We ran DD-PBE0 on HSE06 geometries on the (Ga_Si + Zr_Si) complex in α-quartz SiO2 (charge 0, spin 1/2, about C1 symmetry, nucleus: Ga with 4 O at 1.75 to 1.93 Å, part of the defect, 1.93 Å from the atom with the most spin) (remark: HSE06, which gave the structure, may spread the hole too far; the isotropic part lacks core polarization) and found that its gallium-69 contact hyperfine constant is -65.4 MHz and its b(⁶⁹Ga) (axial hf term, A∥ = a + 2b) is -1.16 MHz.
We ran optB88-vdW on rev-vdW-DF2 geometries on an ordered monolayer of the thiol C2H6S (R-SH → RS* + ½ H2, R = ethyl) on bare Al(111) (remark: this kind of calculation missed its lab check) and found that its SAM packing density with the lowest energy per adsorbate (3.63 vs 4.15 vs 4.84) is 3.63 molecules/nm².
When Ca on Al's site in NbAl3 [I4/mmm] (the lowest of the inequivalent sites) is calculated with DFT-r2SCAN, the q_Bader(Ca) is 1.06 e, the local magnetic moment on Ca is 0 μB, the V_rel is 13.5 Å³, the d_min(Ca-Nb) is 2.85 Å and the d_min(Ca-Al) is 2.93 Å.
We ran optB88-vdW//rev-vdW-DF2 on the reaction Ir(MeCp)(chd)* + H* → Ir(chd)* + MeCpH* on Ir(100) (MeCpH: 1-methylcyclopentadiene, chd: 1,3-cyclohexadiene) (remark: this method puts whole depositions too far uphill; an adsorbate's ring lies on the surface, and has nearly left its metal) and found that its reaction energy E_rxn, non-interacting separate adsorbates is -0.50 eV.